{"formula": "gaseous ZrCpF", "case": "name: (cyclopentadienyl)fluorozirconium", "xc": "ωB97M-V//ωB97X-D3(BJ)", "ground-state spin multiplicity": 3}
{"formula": "the product complex of the gas-phase ligand exchange MoI4 + AlH(CH3)2 → MoHI3 + Al(CH3)2I", "case": "triplet", "xc": "ωB97X-D3(BJ)", "entropy at 298 K and 1 bar relative to the separated reactants [J/(mol K)]": -162.3, "I-Al distance (additional bond between the two reactants) [Å]": 2.68, "I-Al Mayer bond order (additional bond between the two reactants)": 0.51, "total Hirshfeld charge on the first reactant's atoms [e]": 0.07, "net spin population on the first reactant's atoms": 1.98}
{"formula": "InGaZnO4 (amorphous, quench rate = 270 K/ps)", "case": "Zn atom (neighbours O at 1.88, 1.95 and 2.05 Å; H at 1.75 Å; nearest metal Zn at 2.62 Å; 1.75 Å from the defect) at an O vacancy holding two H (charge 0; as two H on metals; the missing O was bonded to 1 In, 1 Ga and 2 Zn; nearest metals Ga at 1.8 Å, Zn at 2.0 Å, In at 2.2 Å, Zn at 2.3 Å and In at 3.6 Å)", "xc": "HSE06 ΔSCF on r2SCAN geometries", "remark": "not checked against measurements; a learned potential made the glass", "core-level Zn 2p binding-energy shift (relative to its element's mean in the defect-free film) [eV]": 0.16}
{"formula": "amorphous In-Ga-Zn oxide (In:Ga:Zn = 1:2:1)", "case": "H atom (of a hydroxyl; nearest O at 0.981 and 1.98 Å; its O has Ga at 2.03 Å (which has 5 O), Ga at 2.05 Å (5 O), Zn at 2.22 Å (5 O)) at interstitial H (charge +1; as a hydroxyl; nearest metals Ga at 2.4 Å, Ga at 2.4 Å, Zn at 2.4 Å, Ga at 2.7 Å and Zn at 2.9 Å)", "xc": "r²SCAN", "remark": "such values missed their lab check, which had only other elements; a learned potential made the glass", "quadrupole coupling C_Q of ²H [MHz]": 0.244, "field-gradient asymmetry η": 0.04}